First-principles data

According to HSE06 hybrid DFT, Li2SrSiO4 [P3121] has a computed least direct gap of 6.68 eV. At the r2SCAN meta-GGA level, a neutral Cd vacancy in Cd2SiO4 [Pnma] shows a change of the net moment by a vacancy of 1.94 μB.